Formula & System & Functional & Remark & net growth per cycle of platinum at a deposition temperature of 300 °C [atoms/nm²] & net growth per cycle of silicon at a deposition temperature of 300 °C [atoms/nm²] & net growth per cycle of platinum at a deposition temperature of 400 °C [atoms/nm²] & net growth per cycle of silicon at a deposition temperature of 400 °C [atoms/nm²] \\
\hline
thermal ALD of PtSi on Si-terminated PtSi(011) (axes b < a < c) from Pt(CH3)2(CO)2, then SiH2Cl2 & doses: 10 Pa for 2 s then 100 Pa for 10 s, with 5 s purges & a mean-field microkinetic model on optB88-vdW//rev-vdW-DF2 (worse than guessing on published processes) & this model missed its lab check; growth from the precursor alone may be false; the model has no sink for the precursor's carbon, so any that stays limits growth; saturation is unsure, as dense layers rebuild the surface; unlimited, CVD-like growth from an endless supply of gas, off the film's composition, with solid C favoured & 1.3 & 0.00 & 8.8 & 0.0072 \\